Calculated properties

monoclinic GeMn3O8 (Pm) by Boltzmann equation in r2SCAN → Wigner coherence term as a fraction of the total lattice thermal conductivity at room temperature (r2SCAN, Boltzmann transport) 0.57 %, mean relative spectral width of the phonon modes at room temperature from Boltzmann transport theory at the r²SCAN level 0.65 %
rhombohedral B2Pt3 (R-3c) by DFT (r2SCAN) → modulus of rigidity (G) 83 GPa, E 226 GPa
trigonal Ba10HgO24PtV6 (P3), temperature: 300 by r2SCAN+U → largest eigenvalue of κ_lat (r2SCAN+U, phonon BTE, T = 300 K) 0.69 W/m-K, average lattice thermal conductivity of the isotopically pure crystal at room temperature (BTE, r2SCAN+U) 0.58 W/m-K, four-phonon contribution to the total scattering rate of heat-carrying phonons at room temperature (BTE, r2SCAN+U) 19.2 %, thermal-conductivity-weighted median phonon mean free path Λ50 at room temperature (Boltzmann transport, r2SCAN with Hubbard U) 12.5 nm, lattice thermal conductivity along the a axis at room temperature from the Boltzmann transport equation with r2SCAN+U 0.53 W/m-K, κ_lat,b (300 K, BTE, r²SCAN+U) 0.53 W/m-K
RaTcO3 (Pm-3m) by DFT (r2SCAN) → volume per atom 14 A^3/atom
monoclinic AlHfNbO6 (P21/c) by DFT (r2SCAN) → modulus of rigidity (G) 73.6 GPa, E 188 GPa
NaPb2IO6 (Fm-3m) by DFT (r2SCAN) → magnetic moment 0.0 μB per atom
Sb4As2Te3 (P-3m1) by r2SCAN+rVV10 → density 6.52 g/cm³, E_hull (compound itself excluded from the hull) 41 meV atom⁻¹, E_coh 2.79 eV atom⁻¹, N(EF) 0.03 per eV per atom
cubic NaO6VW (F-43m) by r2SCAN+U → ΔHf -2.2 eV atom⁻¹
orthorhombic BiMg3Sb5 (I212121), temperature: 300 by Boltzmann equation in PET-MAD, on a structure that the potential relaxed and DFT didn't → direction-averaged lattice thermal conductivity at room temperature from the phonon BTE with a machine-learning interatomic potential 2.16 W/m-K, lattice thermal conductivity along the most conductive direction at room temperature from the Boltzmann transport equation with a machine-learned potential 2.27 W/m-K, phonon thermal conductivity κph in the direction where it is lowest, from the Boltzmann equation with an ML potential at room temperature 2.07 W/m-K, ratio of maximum to minimum directional lattice thermal conductivity at room temperature from the Boltzmann transport equation with a machine learning interatomic potential 1.09, mean phonon thermal conductivity κph at room temperature for isotopically pure material (Boltzmann transport, machine-learned force field) 2.18 W/m-K, mean frequency-normalised phonon linewidth at room temperature from MLIP-based Boltzmann transport 1.16 %
tetragonal ordered AgHg0.75Zn0.25AuO4 (P-4) by r2SCAN+rVV10 → density 10.19 g/cm³, E_hull (compound itself excluded from the hull) 38 meV atom⁻¹, E_coh 3.11 eV atom⁻¹
hexagonal Mn2NaTe3 (P63/mmc) by DFT (r2SCAN) (remark: the magnetic order is undecided) → largest atom-resolved magnetic moment 4.34 Bohr magnetons, magnetization 0.66 T, modulus of the electron spin polarization P(EF) 100 %, energy of the lowest non-ferromagnetic order relative to the ferromagnetic state 3 meV per magnetic atom
triclinic ClF19GeIn3P3 (P1) by DFT (r2SCAN) → modulus of rigidity (G) 3 GPa, E 9 GPa
CaGe2B2O8 (P-3), temperature: 300 by Boltzmann equation in PET-MAD, on a structure that the potential relaxed and DFT didn't → relative coherence contribution to the lattice thermal conductivity at room temperature (BTE, machine-learned potential) 12.22 %, τ_4ph⁻¹/τ_tot⁻¹ for heat-carrying phonons at room temperature (machine-learned potential, Boltzmann equation) 12.6 %, cutoff MFP giving half of the total lattice thermal conductivity at room temperature by the BTE with a machine-learned force field 12.8 nm, a-axis lattice thermal conductivity at room temperature (BTE, machine-learned potential) 3.41 W/m-K, lattice contribution to the thermal conductivity along b at room temperature (Boltzmann transport, ML interatomic potential) 3.41 W/m-K, κL,c(300 K) from MLIP + phonon BTE 2.79 W/m-K
cubic CdErHg2 (Fm-3m) by DFT (LDA) → volume per atom 21 A^3/atom
Ga3O3N (P63/m), (21-31) surface by DFT (r2SCAN) → ionization potential (IP) 6.1 eV
orthorhombic B12Ta3W2 (Immm) by DFT (r2SCAN) → volume per atom 9 A^3/atom